KPt2Ge in I4/mcm, face: (0 0 1)
functional: a learned potential, on slabs that it relaxed and DFT didn't
weighted surface energy ⟨γ⟩ from the Wulff construction (slabs optimised with an ML potential, not with DFT): 0.72 J/m²
fractional contribution of the dominant facet family to the Wulff surface area, using MLFF-relaxed rather than DFT-relaxed slabs: 35 %
equilibrium morphology flatness from MLFF-optimised slabs without DFT re-optimisation: 1.55
Wulff shape elongation (MLIP-relaxed slabs, no DFT relaxation): 1
equilibrium morphology sphericity (slabs optimised by ML potential, not by DFT): 0.94
Wulff area fraction of {001} from slabs relaxed with a machine-learned potential and not with DFT: 1 %

calcium oxide (CaO) in Fm-3m
functional: r2SCAN
formation enthalpy: -3.12 eV atom⁻¹
lab value: CaO (cubic, Fm-3m): formation enthalpy -634.9 kJ/mol, or -3.29 eV/atom (298 K)

Ca2LuSbO6 in P2_1/c
functional: r2SCAN
total magnetic moment per atom: 0.00 μB per atom

Ca7Ta8O27 in R3m
functional: r2SCAN
formation enthalpy: -3.24 eV atom⁻¹

Li2SeBr6 in P42/mnm
functional: HSEsol
calculated direct gap E_g^dir: 2.54 eV
calculated E_g (with SOC): 2.25 eV
D_calc: 4.13 g/cm^3
signed distance to the hull of all other phases (positive above): 72 meV/atom

Mg4Ti3O10 in C2
functional: r2SCAN
formation enthalpy: -3.17 eV atom⁻¹

gold (Au) in P-3m1
functional: r2SCAN+rVV10
shear modulus G: 18 GPa
elastic modulus: 51 GPa
lab value: Au (Fm-3m): Young's modulus 81 GPa (hard); Au (fcc, Fm-3m): shear modulus 27 GPa

Lu5Si4 in Pnma
functional: r2SCAN
atomic volume: 21.1 Å^3/atom

Sc4Nb4PbC6 in P2/m
functional: r2SCAN
atomic volume: 15.0 Å^3/atom

ScSeBr in Pmmn
functional: r2SCAN+rVV10
incompressibility: 29 GPa

BeGeP2 in I-42d
functional: HSE06
calculated direct gap E_g^dir: 1.90 eV
calculated E_g (with SOC): 1.57 eV

Pb3HfO8 in P2/c
functional: r2SCAN
calculated electronic band gap: 0.68 eV